At the rev-vdW-DF2 level, EtSH adsorbed on bare TiN(111), ending in Ti (coverage 1.08 per nm², reacted: split into C2H2 (on Ti), S (on Ti) and 4 × H (on Ti), 3 C-H, 1 S-C and 1 S-H bonds opened) (remark: the same calculation in r2SCAN+rVV10 missed its lab check; other products may be lower) shows a reactive adsorption energy from the gas (negative if exothermic) of -10.19 eV. According to rev-vdW-DF2, F2 adsorbed on bare Co(0001) (coverage 1.19 per nm², reacted: split into 2 × F (on Co), 1 F-F bond opened) (remark: the same calculation in r2SCAN+rVV10 missed its lab check) has a reactive adsorption energy from the gas (negative if exothermic) of -6.42 eV.